Formula	Symmetry	System	Theory	Remark	Result
step CpTiCl3 + AlH3 → CpTiCl2 + AlH3Cl with all species adsorbed on the Al-terminated Al3Ti(110) facet	-	-	harmonic transition-state theory on RPBE//rev-vdW-DF2	only an estimate, as no saddle converged	log10 of the forward rate constant in s⁻¹ (200 °C, per site at unit coverages) 4.4; log10 of the forward rate constant in s⁻¹ (300 °C, per site at unit coverages) 5.9; log10 of the forward rate constant in s⁻¹ (400 °C, per site at unit coverages) 6.9; log10 of the backward rate constant in s⁻¹ (300 °C, per site at unit coverages) 2.0
amorphous-phase Al3O3N	-	reaction Al-N + H2O → Al-OH + H-N of one molecule with one Al-N bond, at one 1.87 Å bond picked for a low transition state, with the attacked Al bonded to 2 O and 2 N, and the leaving N to 4 Al at angles of 82°, 110° and 156° to the bond	PBE0-D3(BJ) on r2SCAN+rVV10 geometries	a learned potential made the glass	calculated gap of the cell at Γ (before the molecule comes) 5.35 eV; calculated gap of the cell at Γ (with the molecule beside it, before it reacts) 5.61 eV; calculated gap of the cell at Γ (at the transition state) 5.48 eV; calculated gap of the cell at Γ (in the product) 5.44 eV
(2×2)-O_fcc/Ir(111) at θ_O = 0.25	-	surface O atom (bonded to Ir, and to Si of the adsorbate; 0.8 Å above the adsorbate-free surface's top heavy atom) beside reacted SiH2 (split into SiH (on Ir and O) and H (on Ir)), coverage 0.98 per nm²	RPBE ΔSCF on r2SCAN+rVV10 geometries	its lab check passed, but had no case like this; other products may be lower	core-level O 1s binding energy (from the Fermi level, calibrated to one measured line) 529.11 eV
H_i in a-Ga-Zn-O (Ga:Zn = 1:5)	-	-	DD-PBE0	a learned potential made the glass; not checked against measurements; leaves out levels buried in the valence band; some of its traps are shallow in r2SCAN, and may ionise in a larger cell	standard deviation over sites of the filled Kohn-Sham defect level (charge -1, as a hydroxyl beside two trapped electrons) 0.47 eV
Ru(0001)-p(2×2)-O (θ = 1/4, hcp sites)	-	C atom (bonded to H, 2 C and Ru; one of 7 alike) of intact adsorbed Ru(EtCp)2, coverage 0.99 per nm²	r2SCAN ΔSCF on r2SCAN+rVV10 geometries	not checked against measurements; the hole is probably overscreened in this small cell	core-level C 1s binding-energy shift (relative to C bonded to H, 2 C and Ru in gaseous Ru(EtCp)2, 1.43, 1.43 and 2.18 Å from its heavy neighbours, after adding the adsorbate-free surface's work function) 0.04 eV; final-state (screening) part of the C 1s shift (relative to C bonded to H, 2 C and Ru in gaseous Ru(EtCp)2, 1.43, 1.43 and 2.18 Å from its heavy neighbours, after adding the adsorbate-free surface's work function) -1.32 eV
wurtzite beryllium monoxide	P6_3mc	interstitial Ni, in the growth that favours it most, with chemical potentials relative to the elements of 0 eV for Ni	r2SCAN with HSE06 band edges	a lower state may be missing; not checked against measurements	formation energy with Fermi level at valence band top (charge +1) 3.75 eV; formation energy with Fermi level at valence band top (charge 0) 8.75 eV; formation energy with Fermi level at valence band top (charge -1) 17.00 eV; formation energy with Fermi level at valence band top (charge -2) 25.38 eV; formation energy with Fermi level in mid gap 8.53 eV
an isolated pair of neutral Li and Ge atoms	-	lowest electronic state found, relative to the separate atoms	scalar-relativistic MP2	not checked against measurements	interaction energy (0.7 Å apart) 79.05 eV; interaction energy (0.8 Å apart) 48.76 eV; interaction energy (0.9 Å apart) 31.36 eV; interaction energy (1 Å apart) 20.97 eV; interaction energy (1.1 Å apart) 14.44 eV; interaction energy (1.2 Å apart) 10.13 eV
the asymmetric 44.4° grain boundary (1 -11 5)/(-1 -1 1) (Σ21) in fcc Cu	-	-	r²SCAN	-	radius of the largest interstitial hole, to the nearest nucleus 1.95 Å
amorphous InZnO_x (In/Zn = 1/5)	-	O atom (bonded to 1 In and 2 Zn; 3.60 Å from the defect) at interstitial H (charge -1; as H on metal; nearest metals Zn at 1.6 Å, In at 2.1 Å, Zn at 2.6 Å, Zn at 3.2 Å and Zn at 3.2 Å)	r²SCAN	not checked against measurements; a learned potential made the glass; usually not the lowest form at this charge; without the cell's charged background, about 0.2 eV higher per unit of positive charge; with the core hole its sign may differ	initial-state O 1s binding-energy shift (relative to its element's mean in the defect-free film) -0.47 eV; initial-state O 1s binding-energy shift (relative to the same atom without the defect) -0.19 eV
H2O2-mediated Ge–O bond scission in the GeO2 model cluster Ge(OH)F2-OGe(OH)3 in water without cleavage of the etchant's O–O bond	-	3 further explicit waters, etchant at 1 mol/L, associative path	ωB97M-V/SMD//B3LYP-D4	this method missed its lab check	electronic energy of the third intermediate relative to the separated reactants (adduct) -61.4 kJ/mol; electronic energy of the fourth transition state relative to the separated reactants (H transfer) -48.8 kJ/mol; electronic energy of the fourth intermediate relative to the separated reactants (adduct) -61.9 kJ/mol; electronic energy of the fifth transition state relative to the separated reactants (Ge-O breaks) -50.5 kJ/mol; electronic energy of the product complex relative to the separated reactants -55.7 kJ/mol
reduced-density amorphous InGaZnO4 (ρ = 4.75 g cm⁻³)	-	O atom (bonded to 1 In, 1 Ga and 2 Zn; 3.11 Å from the defect) at an O vacancy (charge 0; the missing O was bonded to 3 In; nearest metals In at 1.7 Å, In at 1.9 Å, In at 2.0 Å, Zn at 3.1 Å and Zn at 3.4 Å)	HSE06 on r2SCAN geometries	such values missed their lab check; a learned potential made the glass	quadrupole coupling C_Q of ¹⁷O 3.76 MHz
transition state 2 of the SiH2(OH)-SnH3 + OH⁻ reaction in aqueous solution (Si–Sn scission, cluster model of SiGeSn)	-	3 further explicit waters, etchant at 1 mol/L, associative path; at this point: Si-Sn breaks	B3LYP-D4/C-PCM	-	Si-Sn distance (bond to the leaving group) 2.779 Å; magnitude of the imaginary frequency 129 cm-1
antipolar o-HfO2 (211) film (Pbca, freestanding, 5 cation layers thick)	-	indexed on a 10.0 × 5.2 × 5.0 Å cell, with 4 H2O taken up on each face per 89 Å² cell	r2SCAN on r2SCAN+rVV10 geometries	not checked against measurements	energy relative to the bulk monoclinic (P21/c) phase and free H2O at 0 K 146.9 meV per cation; energy of the crystal that it was cut from relative to the bulk monoclinic (P21/c) phase 44.1 meV per cation
amorphous 2:1:3 indium-gallium-zinc oxide	-	In atom (bonded to 5 O; 3.57 Å from the defect) at an O vacancy (charge 0; the missing O was bonded to 1 In, 2 Ga and 1 Zn; nearest metals Ga at 1.5 Å, In at 1.9 Å, Zn at 2.0 Å, Ga at 2.4 Å and In at 3.2 Å)	r²SCAN	such values missed their lab check, which had only other elements; a learned potential made the glass	quadrupole coupling C_Q of ¹¹⁵In 192 MHz; field-gradient asymmetry η 0.42
cubic wolfram	Im-3m	Y on W's site at the 1/2⟨111⟩ edge dislocation, Burgers vector 1/2⟨111⟩, line along ⟨112⟩, glide plane (110), one defect per 7.7 Å of line	RPBE on PBEsol geometries	the same calculation in r2SCAN missed its lab check	binding energy to the dislocation (positive if they attract) 2.21 eV
gaseous BH(NHMe)2	-	name: bis(methylamino)borane	ωB97M-V//ωB97X-D3(BJ)	-	vertical ionization energy 8.50 eV